With r2SCAN+rVV10, we obtain for non-centrosymmetric orthorhombic Pca21 ZrO$_2$ with Se on 3.12% of the anion positions (fully relaxed Zr$_{32}$O$_{62}$Se$_2$ supercell) a Z*(Zr), mean of 5.38 e, a Z*(O), mean of -2.72 e and a Z*(Se), mean of -1.83 e.